Calculated properties

We ran r2SCAN+U on Sr2W2O7 (#15) (temperature: 300) and found that its Γ_4ph/Γ_total of heat-carrying phonons at room temperature (r2SCAN+U, BTE) is 14.7 % and its thermal-conductivity-weighted median phonon mean free path Λ_50 at room temperature (Boltzmann transport, r2SCAN with Hubbard U) is 4.7 nm. When BeCo2O4 (#62) is calculated with r2SCAN+U+rVV10, the Γ_4ph/Γ_total of heat-carrying phonons at room temperature (r2SCAN+U, BTE) is 1.0 %, the thermal-conductivity-weighted median phonon mean free path Λ_50 at room temperature (Boltzmann transport, r2SCAN with Hubbard U) is 155.8 nm and the average lattice thermal conductivity of the isotopically pure crystal at room temperature (BTE, r2SCAN+U) is 84.47 W/(m·K). When MoO(OH) (#31) (temperature: 300) is calculated with r2SCAN+U, the Γ_4ph/Γ_total of heat-carrying phonons at room temperature (r2SCAN+U, BTE) is 5.2 % and the thermal-conductivity-weighted median phonon mean free path Λ_50 at room temperature (Boltzmann transport, r2SCAN with Hubbard U) is 81.4 nm. When FeGeO3 (P-1) (temperature: 300) is calculated with r2SCAN+U, the Γ_4ph/Γ_total of heat-carrying phonons at room temperature (r2SCAN+U, BTE) is 5.7 % and the thermal-conductivity-weighted median phonon mean free path Λ_50 at room temperature (Boltzmann transport, r2SCAN with Hubbard U) is 27.8 nm. We ran r2SCAN+U on Mg17CoO18 (#164) (temperature: 300) and found that its Γ_4ph/Γ_total of heat-carrying phonons at room temperature (r2SCAN+U, BTE) is 8.2 %, its thermal-conductivity-weighted median phonon mean free path Λ_50 at room temperature (Boltzmann transport, r2SCAN with Hubbard U) is 22.4 nm and its enhancement of lattice thermal conductivity by isotopic purification at room temperature (r2SCAN+U) is 10.0 %. When Mg3NiO4 (#221) (temperature: 300, grain: 20) is calculated with r2SCAN+U, the Γ_4ph/Γ_total of heat-carrying phonons at room temperature (r2SCAN+U, BTE) is 5.7 % and the thermal-conductivity-weighted median phonon mean free path Λ_50 at room temperature (Boltzmann transport, r2SCAN with Hubbard U) is 203.8 nm. When MgNiO2 (#141) (temperature: 300) is calculated with r2SCAN+U, the Γ_4ph/Γ_total of heat-carrying phonons at room temperature (r2SCAN+U, BTE) is 6.2 % and the thermal-conductivity-weighted median phonon mean free path Λ_50 at room temperature (Boltzmann transport, r2SCAN with Hubbard U) is 405.0 nm. We ran r2SCAN+U on Ta2VO6 (#136) (temperature: 300) and found that its Γ_4ph/Γ_total of heat-carrying phonons at room temperature (r2SCAN+U, BTE) is 12.0 % and its thermal-conductivity-weighted median phonon mean free path Λ_50 at room temperature (Boltzmann transport, r2SCAN with Hubbard U) is 43.2 nm. When Fe2Ga2As2O9 (Pbam) (temperature: 300) is calculated with r2SCAN+U, the Γ_4ph/Γ_total of heat-carrying phonons at room temperature (r2SCAN+U, BTE) is 7.0 % and the thermal-conductivity-weighted median phonon mean free path Λ_50 at room temperature (Boltzmann transport, r2SCAN with Hubbard U) is 63.7 nm. We ran r2SCAN+U on VO (vanadium monoxide) (#59) (temperature: 300) and found that its Γ_4ph/Γ_total of heat-carrying phonons at room temperature (r2SCAN+U, BTE) is 5.9 % and its thermal-conductivity-weighted median phonon mean free path Λ_50 at room temperature (Boltzmann transport, r2SCAN with Hubbard U) is 70.4 nm. We ran r2SCAN+U on Cs2Ni2W3O12 (#198) (temperature: 300) and found that its Γ_4ph/Γ_total of heat-carrying phonons at room temperature (r2SCAN+U, BTE) is 26.4 % and its thermal-conductivity-weighted median phonon mean free path Λ_50 at room temperature (Boltzmann transport, r2SCAN with Hubbard U) is 17.4 nm. We ran r2SCAN+U on mullite-type BiMn2O5 (temperature: 300) and found that its Γ_4ph/Γ_total of heat-carrying phonons at room temperature (r2SCAN+U, BTE) is 5.9 % and its thermal-conductivity-weighted median phonon mean free path Λ_50 at room temperature (Boltzmann transport, r2SCAN with Hubbard U) is 45.6 nm. We ran r2SCAN+U on BaCu14O8 (#15) and found that its Γ_4ph/Γ_total of heat-carrying phonons at room temperature (r2SCAN+U, BTE) is 19.8 %. When Mg4NiO5 (#166) (temperature: 300) is calculated with r2SCAN+U, the Γ_4ph/Γ_total of heat-carrying phonons at room temperature (r2SCAN+U, BTE) is 9.6 %, the thermal-conductivity-weighted median phonon mean free path Λ_50 at room temperature (Boltzmann transport, r2SCAN with Hubbard U) is 16.6 nm and the enhancement of lattice thermal conductivity by isotopic purification at room temperature (r2SCAN+U) is 10.1 %. We ran r2SCAN+U on beta-CrPO4 (Cmcm) (temperature: 300, grain: 20) and found that its Γ_4ph/Γ_total of heat-carrying phonons at room temperature (r2SCAN+U, BTE) is 2.8 % and its thermal-conductivity-weighted median phonon mean free path Λ_50 at room temperature (Boltzmann transport, r2SCAN with Hubbard U) is 75.0 nm. We ran r2SCAN+U on Ag2Zn2Fe(PO4)3 (#15) (temperature: 300) and found that its Γ_4ph/Γ_total of heat-carrying phonons at room temperature (r2SCAN+U, BTE) is 14.0 % and its thermal-conductivity-weighted median phonon mean free path Λ_50 at room temperature (Boltzmann transport, r2SCAN with Hubbard U) is 2.4 nm. We ran r2SCAN+U on MgMn(BO3)2 (R-3) (temperature: 300) and found that its Γ_4ph/Γ_total of heat-carrying phonons at room temperature (r2SCAN+U, BTE) is 3.7 % and its thermal-conductivity-weighted median phonon mean free path Λ_50 at room temperature (Boltzmann transport, r2SCAN with Hubbard U) is 41.8 nm. When W3O8 (#4) (temperature: 300) is calculated with r2SCAN+U, the Γ_4ph/Γ_total of heat-carrying phonons at room temperature (r2SCAN+U, BTE) is 33.5 % and the thermal-conductivity-weighted median phonon mean free path Λ_50 at room temperature (Boltzmann transport, r2SCAN with Hubbard U) is 1.9 nm. When Ni2PtGeO6 (R3) (temperature: 300) is calculated with r2SCAN+U, the Γ_4ph/Γ_total of heat-carrying phonons at room temperature (r2SCAN+U, BTE) is 2.3 % and the thermal-conductivity-weighted median phonon mean free path Λ_50 at room temperature (Boltzmann transport, r2SCAN with Hubbard U) is 107.5 nm. We ran r2SCAN+U on MgNiPt2O6 (R3) (temperature: 300) and found that its Γ_4ph/Γ_total of heat-carrying phonons at room temperature (r2SCAN+U, BTE) is 3.8 % and its thermal-conductivity-weighted median phonon mean free path Λ_50 at room temperature (Boltzmann transport, r2SCAN with Hubbard U) is 100.8 nm. When Sr2AgCu2V3O12 (#88) (temperature: 300) is calculated with r2SCAN+U, the Γ_4ph/Γ_total of heat-carrying phonons at room temperature (r2SCAN+U, BTE) is 13.9 % and the thermal-conductivity-weighted median phonon mean free path Λ_50 at room temperature (Boltzmann transport, r2SCAN with Hubbard U) is 5.1 nm. We ran r2SCAN+U on Ba3CdCo2O6 (C2) (temperature: 300) and found that its Γ_4ph/Γ_total of heat-carrying phonons at room temperature (r2SCAN+U, BTE) is 17.0 % and its thermal-conductivity-weighted median phonon mean free path Λ_50 at room temperature (Boltzmann transport, r2SCAN with Hubbard U) is 19.5 nm. When nickel orthosilicate spinel (temperature: 300) is calculated with r2SCAN+U, the Γ_4ph/Γ_total of heat-carrying phonons at room temperature (r2SCAN+U, BTE) is 2.7 % and the thermal-conductivity-weighted median phonon mean free path Λ_50 at room temperature (Boltzmann transport, r2SCAN with Hubbard U) is 122.9 nm. When CuCmO2 (R-3m) (temperature: 300, grain: 50) is calculated with r2SCAN+U, the Γ_4ph/Γ_total of heat-carrying phonons at room temperature (r2SCAN+U, BTE) is 17.0 %, the thermal-conductivity-weighted median phonon mean free path Λ_50 at room temperature (Boltzmann transport, r2SCAN with Hubbard U) is 13.6 nm and the ratio of polycrystalline (50 nm grains) to single-crystal lattice thermal conductivity at room temperature in r2SCAN+U is 67 %.